{"compound": "methylated amorphous SiO2 (a model of SiOCH), with 2.8 Si-CH3 and 1.4 OH per nm²", "system": "reaction O-H* + SiH3(NiPr2) → O-SiH3* + HNiPr2 (SiH3(NiPr2) = (diisopropylamino)silane), 1.45 nm² cell, gas at 10 Pa", "method": "transition-state theory on r2SCAN+rVV10", "remark": "this method missed its lab check on sticking probabilities; one patch of a glass that a learned potential made; the slab may have a lower form", "log10 of the net rate per site in s⁻¹, ignoring competing reactions (150 °C)": 0.9, "log10 of the net rate per site in s⁻¹, ignoring competing reactions (250 °C)": 0.2, "log10 of the net rate per site in s⁻¹, ignoring competing reactions (350 °C)": -0.3, "log10 of the net rate per site in s⁻¹, ignoring competing reactions (450 °C)": -0.6}